Calculated properties

When the complex formed by a substitutional platinum impurity and the fluorine interstitial in diamond cubic elemental silicon (Fd-3m, #227) (charge 0, spin 1/2, about Cs symmetry, nucleus: Si with 3 Si at 2.34 to 2.36 Å and 1 Pt at 2.35 Å, 2.35 Å from the atom with the most spin, mean of 2 alike) is calculated with r2SCAN on HSE06 geometries (remark: sensitive to the k-mesh), the net unpaired spin inside the atomic Voronoi polyhedron is 0.151 electrons.

We ran B2GP-PLYP-D3(BJ)//ωB97X-D3(BJ) on the electron-impact fragmentation of InF(OH)$_2$ gas into the cation In(OH)$_2$⁺ and the atomic anion F⁻ (remark: not checked against measurements) and found that its 0 K thermochemical limit for the reaction is 8.89 eV.

We ran rev-vdW-DF2 on r2SCAN+rVV10 geometries on Au/1H-MoS$_2$ monolayer with one upper-face S monovacancy (one Au atom, no substrate) (remark: the same calculation in r2SCAN+rVV10 missed its lab check) and found that its depth of the deepest binding site below the free-atom energy (positive if bound) is 2.87 eV, its transition-state energy relative to the isolated atom, for passage through the sheet is 3.04 eV, its energy at the most stable site relative to an adatom on the pristine sheet is -1.97 eV and its energy difference between the penetration transition state and an adatom on the pristine sheet, positive if the transition state is higher is 3.94 eV.

We ran r2SCAN+rVV10 on initially bare Ir(111), after adsorbing 1.3 Cl per nm² (0.76 nm² cell) and found that its mean Bader charge on adsorbed Cl coordinated to 3 Ir at the fcc site is -0.36 e and its average Cl-Ir bond length for added Cl at an fcc hollow site bonded to 3 Ir is 2.485 Å.

When gaseous ReO3Br (name: bromotrioxorhenium) is calculated with ωB97M-V without VV10//ωB97X-D3(BJ) (remark: not checked against measurements), the mean static electronic polarisability is 9.84 Å3.

We ran PBEsol ΔSCF on r2SCAN+rVV10 geometries on a C atom (in C7H6O; bonded to 3 C) of reacted benzaldehyde (inserted into a surface Si-O bond) on amorphous SiO$_2$ surface at a coverage of 4.1 OH per nm² (coverage = 0.69/nm2) (remark: its lab check passed, but had no case like this; one small patch, and a learned potential made the glass; the surface is metastable, as it has a lower form; other products may be lower) and found that its C 1s core ionization energy (relative to the vacuum level of the surface with no adsorbate, calibrated using one experimental peak) is 290.33 eV.

When O substituting for W in an off-center position in tetragonal pentatungsten trisilicide (I4/mcm, #140) (the 16k W site) is calculated with r²SCAN, the defect relaxation volume (192-site supercell) is 1.4 Å3, the shortest defect–Si distance is 1.64 Å, the displacement of the O defect atom from its site center is 1.10 Å and the Bader charge of the O defect atom is -1.46 e.

We ran HSE06 on r2SCAN+rVV10 geometries on the 180° polarization domain wall on (31-40) in wurtzite-structure GaN (IDB* inversion domain boundary, kinks every 3½ unit cells, wall step by motion of these kinks, biaxial strain of +4% normal to the c axis) (remark: not checked against measurements; small changes of the gap are unreliable) and found that its calculated VBM–CBM gap (of a single domain, on the supercell's k-mesh) is 2.65 eV, its calculated VBM–CBM gap (with the walls, on the supercell's k-mesh) is 2.62 eV, its VBM position relative to the single-domain VBM is 0.03 eV and its CBM shift with respect to the single domain is 0.00 eV.

We ran r2SCAN-D4//ωB97X-D3(BJ) on the reaction MoO$_2$ClBr(g) + e⁻ → MoO$_2$Cl(g) + Br⁻(g) (remark: not checked against measurements) and found that its 0 K thermochemical limit for the reaction is 0.46 eV.

We ran r²SCAN on substitutional W on Al sites at the Σ3 (112)[1-10] STGB in CsCl-structured NiAl (GB solute coverage = 4.98 atoms nm⁻²) (remark: the solute changed the boundary's structure) and found that its minimum W-Ni distance is 2.46 Å, its minimum W-Al distance is 2.60 Å, its Bader partial charge on the W solute is -0.01 e and its normal expansion relative to the clean grain boundary is 0.11 Å.

When SiH$_2$I* → SiH$_2$* + I* on the Si-terminated TaSi$_2$(10-12) surface is calculated with harmonic transition-state theory on RPBE//rev-vdW-DF2 (remark: the surface itself rearranges), the base-10 logarithm of the per-site reverse rate constant in s⁻¹ at 300 °C and unit coverages is 7.7.

We ran r2SCAN + SOC + Boltzmann transport with a constant mean free path on hexagonal AuInLu (P-62m, #189) (r2SCAN-optimized geometry) (remark: the same calculation in r2SCAN missed its lab check; so anisotropic that a polycrystal's value can lie far from the mean) and found that its apparent carrier density 1/(e·abs(⟨R$_H$⟩)) at 295 K is 0.295 ×10²² cm⁻³.

We ran CCSD(T)//PBE0-D3(BJ) on the gas-phase reaction SiCl2(CH3)2 → SiCl2CH3 + CH3 (remark: not checked against measurements) and found that its ΔH$_{rxn}$ at 298 K is 389.7 kJ mol⁻¹.

We ran r2SCAN on r2SCAN+rVV10 geometries on a free-standing (100) film of 6 cation layers cut from polar orthorhombic (Pca21) HfO2 (polar axis c, with 2 × (O replaced by NH) on each face per 25 Å² cell) (remark: not checked against measurements) and found that its surface energy σ (mean of both faces, relative to the crystal and free NH3 and H2O at 0 K) is 3.11 J m-2, its energy measured from bulk monoclinic (P21/c) and reservoirs of free NH$_3$ and H$_2$O at 0 K is 879.1 meV per cation, its polymorph energy of the bulk from which the slab was cut, measured from the monoclinic (P21/c) bulk is 61.7 meV per cation and its ΔE$_{rxn}$ of the bare slab with NH$_3$, evolving H$_2$O, per O exchanged for NH (negative if exothermic) is 1.111 eV.

When acid attack by aqueous H$_3$O⁺ on the silicon nitride model cluster Si(NHSiH$_3$)$_2$(NH$_2$)-NH$_2$ with hydrolysis of its Si–N bond (with 3 extra explicit water molecules and 1 M etchant, via an associative route) is calculated with B3LYP-D4/C-PCM (remark: this method missed its lab check; the vibrations don't confirm a saddle; ωB97M-V's Si-N barriers are far below those from measured etch rates), the ΔG at 25 °C from the lower to the upper of the two points defining the ωB97M-V barrier is 29.9 kJ mol⁻¹.

When a monolayer of SnSe isostructural with SnS (+2% in-plane biaxial strain, coherent polarization reversal, lattice parameters held fixed) is calculated with RPA@PBEsol on r2SCAN+rVV10 geometries (remark: not checked against measurements; not at this method's own saddle), the transition barrier between opposite polarization states is 89.24 meV per 4-atom cell.

We ran r²SCAN on a free-standing [001] nanowire (d = 0.64 nm) of orthorhombic dinickel silicide (Pnma, #62) (Ni$_{14}$Si$_7$ per period, 21 atoms in total) and found that its Fermi-level density of states D(E$_F$) after broadening (E$_F$ lying in the energy gap) is 0.396 states/(eV atom).

We ran r2SCAN+rVV10 on the reaction O-H* + Zr(NMe2)4 → O-Zr(NMe2)3* + HNMe2 (first ligand exchange) on hydroxylated wurtzite ZnO(0001), with 5.6 bridging OH per nm² (1.08 nm² cell) (remark: other bonds change too; the polar slab has an unscreened field) and found that its zero point energy correction to the activation barrier from the path's start is -0.08 eV, its ZPE(TS) − ZPE(separated reactants) is -0.07 eV and its zero-point energy correction to the reaction energy from the separated reactants to the separated products is 0.05 eV.

When a single gas-phase pair of neutral Ba and Re atoms (interaction energy as a fraction of the bare internuclear repulsion, lowest state identified) is calculated with scalar-relativistic r2SCAN (remark: not checked against measurements), the interatomic screening function at 0.9 Å separation is 0.00757, the interatomic screening function at 1 Å separation is 0.00530 and the interatomic screening function at 1.1 Å separation is 0.00370.

When the reaction CH2CH* → C2H2* + H* on Si-terminated tetragonal MoSi2(112) is calculated with harmonic transition-state theory on optB88-vdW//rev-vdW-DF2 (remark: the same calculation in rev-vdW-DF2 missed its lab check on barriers; the surface itself rearranges), the log10(k$_1$/s⁻¹), forward step, T = 200 °C is -2.9, the log10(k$_1$/s⁻¹), forward step, T = 300 °C is -0.4, the log10(k$_1$/s⁻¹), forward step, T = 400 °C is 1.5 and the base-10 logarithm of the per-site reverse rate constant in s⁻¹ at 300 °C and unit coverages is 0.1.

When the gas-phase dissociative electron attachment e⁻ + Zr(OH)3 → Zr(OH)2 + OH⁻ is calculated with PBE0-D3(BJ)//ωB97X-D3(BJ) (remark: not checked against measurements; a ground state's spin is unsure), the 0 K thermochemical limit for the reaction is 3.97 eV.

We ran PBEsol on HSE06 geometries on C on B's site in BN (F-43m) (charge 0, spin 1/2, about C3v symmetry) (remark: this charge is never the stable one) and found that its total spin population on the B atoms is 0.26 electrons, its total spin population on the C atoms is 0.44 electrons and its total spin population on the N atoms is 0.30 electrons.

We ran r2SCAN+rVV10 on the reaction Mo(CO)6 → Mo(CO)5* + CO at a full inhibitor layer of trichloro(propyl)silane (bound by Si(nPr)Cl3 + H* → SiC3H7Cl2* + HCl; 2.7 per nm²), less one molecule per cell, on a-Al$_2$O$_3$ with a surface OH coverage of 7.2 per nm² (1.11 nm² supercell) (remark: not checked against measurements; one patch of a glass that a learned potential made; the slab has a lower form) and found that its ΔE, separated reactants → adsorbed products is 0.10 eV.

We ran rev-vdW-DF2 on the reaction of adsorbed cyclo[C(CH(CH$_3$)$_2$)CH(O)CHC(CH$_3$)CHCH] with adsorbed O to adsorbed cyclo[C(CH(CH$_3$)$_2$)CH(O)CHC(CH$_2$)CHCH] and OH on Ru(0001) (remark: this method missed its lab check) and found that its transition-state energy relative to the separately adsorbed reactants is 1.25 eV.